With r2SCAN, we obtain for Cr₃Co intermetallic in Pm-3n, No. 223 (under uniaxial strain of +1.6% in the [001] direction, other dimensions fixed) a DOS near EF (about ±0.2 eV) of 0.807 states/eV per atom, a spin polarization near the Fermi level of 10.90 % and a max. atomic spin moment ms of 1.499 μ_B.